Simulation summary

amorphous InGaZnO4 cooled from the melt at 3 K/ps, H atom (neighbours Zn at 1.57 Å (which has 3 O), Zn at 1.80 Å (3 O); nearest O at 2.19 and 2.84 Å) at an O vacancy holding one H (charge 0; as H on metal; the missing O was bonded to 2 In and 1 Zn; nearest metals In at 1.9 Å, In at 2.1 Å, Zn at 2.1 Å, Ga at 3.3 Å and Zn at 3.4 Å) | r2SCAN (remark: not checked against measurements; a learned potential made the glass; it may ionize in a larger cell; this form is never the stable one in HSE06) | ¹H a_iso: 80.6 MHz | smallest-magnitude principal value of the ¹H hyperfine tensor: 76.5 MHz | intermediate-magnitude principal value of the ¹H hyperfine tensor: 77.1 MHz | largest-magnitude eigenvalue of the ¹H hyperfine matrix: 88.1 MHz